First-principles data

* Fe14GaGe [Cmmm], (110) surface, ending in Fe3Ge over 4 Fe: DFT-r2SCAN work function φ 4.21 eV
* zinc-blende SiGe [F-43m], As on Si's site next to C on Si's site, an ordered alloy: DFT-HSE06 (remark: As_Si–C_Si(+1) can rearrange into a lower defect; C_Si(0) can rearrange into a lower defect) binding energy for Fermi energy at the valence band edge (positive if bound) 0.04 eV, binding energy for Fermi energy at mid-gap (positive if bound) 0.04 eV, binding energy for Fermi energy at the conduction band edge (positive if bound) 0.04 eV
* Rb2O2 [Immm], (001) surface, ending in Rb over 2 O: DFT-r2SCAN E_surf 0.32 J/m²
* GaAlP2 [P-4m2], (112) surface, ending in GaAlP2 over GaAlP2: DFT-r2SCAN E_surf 0.98 J/m²
* triclinic Pr₅Si₂O₁₇Se₃F [P1̄], vacant oxygen site (Va_O), Wyckoff position 2i (0.35, 0.69, 0.32), at the chemical potential limit that most favours the defect: r2SCAN with HSE06 band edges (remark: further charges may be stable) formation energy in the +2 charge state with the Fermi level at the valence band maximum -2.80 eV, formation energy in the +1 charge state with the Fermi level at the valence band maximum 1.09 eV, formation energy in the 0 charge state with the Fermi level at the valence band maximum 4.29 eV
* CaAlSiN3 [P21], (100) surface, ending in AlN over Ca, from the bulk band edges: DFT-HSE06 ionisation energy 4.35 eV
* tetragonal GaPt₃ [I4/mcm], (001) facet, terminated by 2 Pt over PtGa and, on the other side, terminated by PtGa over 2 Pt: DFT-r2SCAN average surface formation energy 1.87 J/m², average isotropic surface stress (positive = tensile) 3.2 N/m
* bixbyite In2O3 [Ia-3], Ga on In's site next to Zn on In's site: DFT-r2SCAN (0/−) defect level above the top of the valence band 0.53 eV
* orthorhombic IrBi₃O₇ [Cmcm]: DFT-r2SCAN ΔE_f -1.14 eV/atom
* tetragonal Cd₅OS₄ [I4̄m2], sulfur antisite on the cadmium site (S_Cd), 4e site at (0, 0, 0.22), most favorable growth conditions for the defect: r2SCAN with HSE06 band edges (remark: further charges may be stable) defect formation energy at mid-gap 3.00 eV
* cubic ZnMg₃Se₄ [P4̄3m], (100) facet, terminated by a half layer of Mg over 2 Se, from the bulk band edges: r2SCAN+rVV10 E_vac − E_CBM 3.26 eV
* orthorhombic In₄Pd₂Y₅ [Pbam], isolated As impurity: DFT-r2SCAN (remark: it replaces In; with a chemical potential of -1.03 eV for the replaced atom) enthalpy of solution from the pure element -1.79 eV
* rhombohedral La₂TeF₄ [R3̄m], (0001) facet, terminated by F over F and La, from the bulk band edges: DFT-HSE06 E_vac − E_CBM 0.99 eV
* beta-Si₃N₄, magnesium–titanium complex (Mg_Si–Ti_Si): DFT-HSE06 (remark: the host may rearrange around Mg_Si–Ti_Si(+1)) binding energy for Fermi energy at the valence band edge (positive if bound) 0.79 eV
* Mg2SiSe4 [Pnma]: r2SCAN with HSE06 band edges p-type doping limit above the VBM -0.07 eV, E_C − E_F at the n-type dopability limit 0.85 eV
* orthorhombic SnBa₂SbSe₅ [Cmc2₁], (100) facet, terminated by a half layer of SnBa2SbSe5 over SnBa2SbSe5: r2SCAN+rVV10 mean in-plane tensile surface stress -0.1 N/m
* gamma-Sr₂GeSe₄, vacant germanium site (Va_Ge), at the chemical potential limit most favorable to the defect: r2SCAN+rVV10 with HSE06 band edges formation energy in the +2 charge state with the Fermi level at the valence band maximum 0.14 eV, formation energy in the +1 charge state with the Fermi level at the valence band maximum 1.16 eV, formation energy in the 0 charge state with the Fermi level at the valence band maximum 2.39 eV, formation energy in the -1 charge state with the Fermi level at the valence band maximum 4.50 eV, formation energy in the -2 charge state with the Fermi level at the valence band maximum 6.35 eV, formation energy in the -3 charge state with the Fermi level at the valence band maximum 8.08 eV
* monoclinic Cu₂Ba₃Cs₂Sb₂S₁₀ [C2/m], vacant barium site (Va_Ba), on the 2a site, fractional coordinates 0, 0, 0: DFT-HSE06 (2−/3−) defect level above the top of the valence band 2.19 eV, (2−/3−) defect level below the bottom of the conduction band 0.23 eV
* cubic K₃P₆N₁₁ [P4₁32], substitutional sulfur on the nitrogen site (S_N), 12d site (0.12, 0.2, 0.45), in equilibrium with the host's decomposition products: r2SCAN with HSE06 band edges formation energy in the +1 charge state with the Fermi level at the valence band maximum -0.16 eV, formation energy in the 0 charge state with the Fermi level at the valence band maximum 3.51 eV, formation energy in the -1 charge state with the Fermi level at the valence band maximum 6.83 eV, formation energy in the -2 charge state with the Fermi level at the valence band maximum 11.40 eV, formation energy in the -3 charge state with the Fermi level at the valence band maximum 15.62 eV
* rhombohedral CaSrO₂ [R3̄m], (213̄4) facet, terminated by CaSrO2 over CaSrO2: DFT-r2SCAN shift of the outer O atoms toward the vacuum, relative to the slab midplane -0.13 angstrom, shift of the outer Sr atoms toward the vacuum, relative to the slab midplane 0.06 angstrom, shift of the outer Ca atoms toward the vacuum, relative to the slab midplane -0.20 angstrom
* tetragonal LaBa₃B₂₄ [P4/mmm], (114) facet, terminated by 12 B over Ba₃La: DFT-r2SCAN mean in-plane tensile surface stress 0.5 N/m
* orthorhombic AlAuSm [Pnma], (001) facet, terminated by Al over Au: DFT-r2SCAN work function φ 4.13 eV
* Y6PdBr10 [P-1], O on Br's site, site 2i at 0.45 0.82 0.09, in the growth that favours it most: r2SCAN+rVV10 with HSE06 band edges (remark: further charges may be stable) formation energy in the -1 charge state with the Fermi level at the valence band maximum 1.60 eV
* tetragonal Co₂CaGe₂ [I4/mmm], neutral vacant cobalt site (Va_Co), Co-rich: DFT-r2SCAN E_f 0.79 eV
* orthorhombic FeBa₃O₅ [Pnma]: DFT-r2SCAN total magnetic moment per atom 0.00 Bohr magnetons per atom
* wurtzite AlN [P6₃mc], hafnium–hydrogen complex (Hf_Al–Hᵢ): DFT-r2SCAN metastable (2+/+) defect level above the top of the valence band 2.68 eV, metastable (+/0) defect level above the top of the valence band 0.85 eV
* monoclinic In₂GeSe₄ [C2/m], (110) facet, terminated by Se over In, from the bulk band edges: DFT-HSE06 ionisation energy 5.28 eV
* monoclinic La₂Sr₃N₄ [C2/m], (101) facet, terminated by N (out of SrLaN₂) over SrLa (out of SrLaN₂) and SrLaN₂: DFT-r2SCAN work function φ 2.33 eV
* hexagonal Ba₃Te₂O₉ [P6₃/mmc], substitutional carbon on the oxygen site (C_O), Wyckoff position 6h (0.86, 0.71, 0.25), at the chemical potential limit most favourable to the defect: r2SCAN with HSE06 band edges defect formation energy at mid-gap 4.37 eV
* BaMg2P2 [P-3m1], (10-11) surface, ending in Mg over P, from the bulk band edges: DFT-HSE06 E_vac − E_CBM 2.14 eV
* tetragonal Pd₂NdO₄ [I4₁/a], (001) facet, terminated by a half layer of Pd over 2 O: DFT-r2SCAN mean in-plane tensile surface stress -0.7 N/m
* ZnO [F-43m], (100) surface, ending in half a plane of Zn over O: DFT-r2SCAN mean in-plane tensile surface stress -1.0 N/m